First-principles data

Within AM05, a Si_Ta^× center in NbSi6Ta2 (C222) (36 atoms per supercell, pure elements as reference) (remark: doubtful: it includes the strain energy of another functional's geometry) is found to have a formation energy of 4.21 eV.
Within PET-OMat-S (machine-learned potential), a neutral Nb vacancy (site 2 of 2) in Ta2Nb2TiC5 (Cm) (30-atom cell, from the pure elements) is found to have a formation energy of 4.21 eV.
A neutral La vacancy (next to 2 Al, 8 La and 2 Mg) in MgLa6Al (P4/mmm) (32-atom cell, from the pure elements) was studied in r2SCAN, where its formation energy equals 1.19 eV.
Within PET-MAD-S 1.6 (machine-learned potential), a Na_i^× center in NaSn2 (C2/m) (24-atom cell, Na-rich growth conditions) is found to have a formation energy of 0.39 eV.
Within PET-OMat-S (machine-learned potential), a V_N^× center (site 3 of 3) in InN4Sc3 (Pmmm) (32 atoms per supercell, pure elements as reference) is found to have a formation energy of 2.23 eV.
Within LAK, a V_O^× center (next to 1 Ge, 1 Si and 1 Sn) in GeO8Si2Sn (Immm) (36 atoms per supercell, pure elements as reference) (remark: doubtful: it includes the strain energy of another functional's geometry) is found to have a formation energy of 4.55 eV.
A neutral N vacancy (next to 1 Ga and 3 In) in InGaN2 (P3m1) (36-atom cell, from the pure elements) was studied in PET-MAD-S 1.6 (machine-learned potential), where its formation energy equals 0.91 eV.
A V_O^× center (next to 1 Ge, 1 Hf and 1 Si) in Ge2HfO8Si (P2) (24 atoms per supercell, pure elements as reference) was studied in RPBE (remark: doubtful: it includes the strain energy of another functional's geometry), where its formation energy equals 4.79 eV.
Within PBE+D3(BJ), a neutral Ge vacancy in Y2GeI2 (R-3m) (35-atom cell, from the pure elements) (remark: doubtful) is found to have a formation energy of 2.51 eV.
Within PBEsol, a V_In^× center in InN3Sc2 (P21/m) (24 atoms per supercell, pure elements as reference) is found to have a formation energy of 5.02 eV.
Within rSCAN, an Al_Ca^× center in C15 Al2Ca (24-atom cell, Al-rich growth conditions) (remark: doubtful: it includes the strain energy of another functional's geometry) is found to have a formation energy of 0.79 eV.
Within LDA, a V_Si^× center in willemite-II N4Si3 (28-atom cell, Si-rich growth conditions) (remark: doubtful: it includes the strain energy of another functional's geometry) is found to have a formation energy of 11.19 eV.
A neutral Li interstitial in YAlO3 (Imma) (40-atom cell, from the pure elements) was studied in LDA (remark: doubtful: it includes the strain energy of another functional's geometry), where its formation energy equals 3.47 eV.
A Ge_C^× center in CGe2O2 (I-4m2) (-0.5% biaxial epitaxial strain on (001) (ordered-phase indexing), 25-atom simulation cell, elemental phases as reference) was studied in SevenNet-0+D3(BJ) (machine-learned potential), where its formation energy equals 0.90 eV.
Within PET-MAD-S 1.6 (machine-learned potential), a neutral W vacancy (site 1 of 3) in NbW3S2Se6 (P3m1) (36-atom cell, from the pure elements) (remark: doubtful: it includes the strain energy of another functional's geometry) is found to have a formation energy of 4.11 eV.
A V_Si^× center (site 1 of 4) in C3GeSi4 (Cm) (32 atoms per supercell, pure elements as reference) was studied in PET-OMAD-S (machine-learned potential), where its formation energy equals 0.51 eV.